First-principles data

- In4 S1 Se5 [Cm, #8], -1.2% axial strain in the [010] direction: PET-OMat-S+D3(BJ) (machine-learned potential) strain energy 0.970 meV per atom, tension-positive uniaxial stress -1.038 GPa
- CdGa4Bi4Te [R3m], +1.5% biaxial strain in the (11-20) plane: hybrid DFT (HSE06) strain energy 3.764 meV per atom, half-trace of the in-plane stress tensor (compression negative) 1.256 GPa
- zincblende SiGe, +2.4% axial strain in the [001] direction: PET-OMAD-S (machine-learned potential) strain energy 3.528 meV per atom, tension-positive uniaxial stress 2.255 GPa
- CdZn3Se2Te2 [Pm], -2.4% biaxial strain in the (010) plane: DFT-PBEsol strain energy 9.282 meV per atom, half-trace of the in-plane stress tensor (compression negative) -2.344 GPa
- H1 O1 Se1 Y1 [P2_1/m, #11], -1.5% biaxial strain parallel to (001): OFR2 strain energy 3.490 meV per atom, half-trace of the in-plane stress tensor (compression negative) -2.147 GPa
- Ag1 Sc1 Se2 [R3m, #160], +3% axial strain in the [0001] direction: DFT-PBEsol strain energy 6.137 meV per atom, tension-positive uniaxial stress 2.903 GPa
- spinel ZnGa2O4 [Fd-3m, #227], -0.5% axial strain in the [111] direction: r2SCAN+D3(BJ)-ATM strain energy 0.239 meV per atom, tension-positive uniaxial stress -1.491 GPa
- ilmenite ZnSnO3, +1.5% biaxial strain parallel to (0001): SevenNet-l3i5 (machine-learned potential) strain energy 5.253 meV per atom, half-trace of the in-plane stress tensor (compression negative) 4.645 GPa
- wurtzite BAs, -3% axial strain in the [0001] direction: DFT-PBEsol strain energy 15.22 meV per atom, tension-positive uniaxial stress -12.11 GPa
- In2MnZnF6 [Fm-3m], +1% biaxial strain in the (110) plane: MACE-MPA-0 (machine-learned potential) strain energy 1.011 meV per atom, half-trace of the in-plane stress tensor (compression negative) 1.024 GPa
- ZrAl2 [P6/mmm], -4.5% uniaxial strain along [1-100]: hybrid DFT (HSE06) (remark: doubtful) strain energy 17.89 meV per atom
- Ga3 La1 Sc2 [P4/mmm, #123], +0.8% biaxial strain parallel to (001): PET-OMAD-S (machine-learned potential) strain energy 0.448 meV per atom, half-trace of the in-plane stress tensor (compression negative) 0.451 GPa
- S1 Se3 Zn4 [P3m1, #156], -1% biaxial strain parallel to (0001): Stillinger-Weber (force field) strain energy 1.747 meV per atom, half-trace of the in-plane stress tensor (compression negative) -1.302 GPa
- half-Heusler TiPtGe [F-43m, #216], -1.5% biaxial strain parallel to (110): optB86b-vdW strain energy 6.854 meV per atom, half-trace of the in-plane stress tensor (compression negative) -4.233 GPa
- α-SnS, -2% biaxial strain parallel to (100): PET-OMAD-S (machine-learned potential) (remark: doubtful: it relaxed to a cell whose proportions differ from the given one's by over 8%) strain energy 5.257 meV per atom, half-trace of the in-plane stress tensor (compression negative) -1.891 GPa
- Ag4Al3 [Immm], +1% biaxial strain in the (001) plane: EAM (force field) (remark: doubtful: it relaxed to a cell whose proportions differ from the given one's by over 8%) strain energy 1.534 meV per atom, half-trace of the in-plane stress tensor (compression negative) 1.423 GPa